AgBi$_{2}$O$_{3}$F (space group P2$_{1}$/m, #11)
functional: DFT-PBEsol
B$_{0}$: 55 GPa

Zr$_{2}$MnRh, slab model of the (110) surface, roughly 11 Å in thickness, outermost Mn sites occupied by Ni
functional: HSE12
computed bandgap: 0.00 eV

Zr2Ta3Ir (space group P63/mmc), neutral Ta-on-Ir antisite, 36-atom cell
functional: DFT-r2SCAN
displacement d$_{max}$ of the most displaced host atom: 0.047 Å

MgMn$_{2}$Te$_{4}$ (space group I4$_{1}$/amd, #141), neutral missing Mg atom (v$_\text{Mg}$), 28-atom host supercell
functional: DFT-PBEsol
mean density of states in a window of roughly ±0.4 eV centred on E$_{F}$: 0.576 states/eV per atom
near-E$_{F}$ spin polarization: 27.67 %
total spin magnetic moment of the cell: 29.85 μ_B
largest local magnetic moment (spin contribution): 3.824 μ_B

In2ZrSe3 (space group P21/m), sheet, 2 layers
functional: r2SCAN+rVV10
⟨d$_{NN}$⟩: 2.769 Å
out-of-plane distance between the outermost atoms: 20.68 Å
average spacing between adjacent layers: 10.58 Å

Co$_{2}$Al$_{5}$ (space group P6$_{3}$/mmc, #194), neutral missing Co atom (v$_\text{Co}$) (6-fold site), 28-atom host supercell
functional: DFT-PBEsol
mean density of states in a window of roughly ±0.4 eV centred on E$_{F}$: 0.289 states/eV per atom

TiTa$_{2}$Si$_{2}$ (space group P4/mbm, #127), Ge replacing Si (Ge$_\text{Si}$), 1 of 12 replaced
functional: vdW-DF-cx
mean density of states in a window of roughly ±0.4 eV centred on E$_{F}$: 0.362 states/eV per atom

tetragonal CeNbO$_{4}$, (001) facet, thickness t = 5.6 Å
functional: PBEsol+SOC
vacuum work function: 3.47 eV

CaH$_{4}$SeO$_{6}$ (space group C2/c, #15)
functional: AM05
remark: doubtful: it includes the strain energy of another functional's geometry
ΔE$_{f}$: -1.37 eV per atom
measured: formation enthalpy = -407.9 kcal/mol (298 K)

Sr$_{3}$InO (space group Pm$\bar{3}$m, #221), Cd replacing In (Cd$_\text{In}$), 1 of 8 replaced
functional: AM05
mean density of states in a window of roughly ±0.4 eV centred on E$_{F}$: 0.624 states/eV per atom

Mg$_{2}$Hg$_{2}$SeTe$_{3}$ (space group Pm, #6)
functional: PET-MAD-S 1.6 (machine-learned potential)
B$_{0}$: 39 GPa

IrRhZnSn (space group F$\bar{4}$3m, #216), (110) facet, thickness t = 8.8 Å
functional: DFT-HSE06
mean density of states in a window of roughly ±0.2 eV centred on E$_{F}$: 0.412 states/eV per atom

HfNi$_{2}$Si$_{2}$ (space group I4/mmm, #139)
functional: optB88-vdW
mean density of states in a window of roughly ±0.4 eV centred on E$_{F}$: 0.552 states/eV per atom

Mo (space group Im-3m), Pd substituting for Mo, 1 in 32
functional: DFT-HSE06
remark: doubtful
mean density of states in a window of roughly ±0.4 eV centred on E$_{F}$: 0.505 states/eV per atom

SrAg$_{6}$F$_{8}$ (space group R$\bar{3}$, #148), Cl replacing F (Cl$_\text{F}$) (7-fold site), 1 of 24 replaced
functional: SG4
remark: doubtful: it includes the strain energy of another functional's geometry
substitutional energy: 0.96 eV

LaPd9In2 (space group P4/mmm), neutral Pd vacancy (site 2 of 4), 24-atom cell
functional: DFT-HSE06
mean density of states in a window of roughly ±0.4 eV centred on E$_{F}$: 0.306 states/eV per atom